Simulation summary

MoPdSi in Pnma | r²SCAN | total magnetic moment per atom: 0.00 μB/atom
trigonal Ba3Ga3Ge2TaO14 in P321, No. 150 | HSE06 | calculated band-gap energy: 5.27 eV
Si2Te in Cmcm | r2SCAN+U+rVV10 | formation energy per atom: 0.00 eV per atom
tetragonal K2BaTa2O7 in I4/mmm, No. 139 | r²SCAN | shear modulus: 60 GPa | E: 152 GPa
orthorhombic Ru2P (001) surface in Pnma, No. 62 | r²SCAN | E_surf: 1.91 J m-2
monoclinic RuAsTe in P21/c, No. 14 | derived from a search for surface states (r2SCAN) | surface-to-bulk band gap ratio (semilocal DFT): 33 %
trigonal InSbSe in P-3m1, No. 164 | r2SCANh | total magnetic moment per atom: 0.00 μB/atom
orthorhombic FeB2 in Pmmn, No. 59 | r²SCAN | maximum magnetic moment on an individual atom: 0.46 μ_B | saturation magnetisation μ_0M_s: 0.00 T | absolute value of the spin polarization at EF: 0.00 % | magnetic energy difference ΔE = E_other − EFM (lowest-energy other order): -14 meV per magnetic atom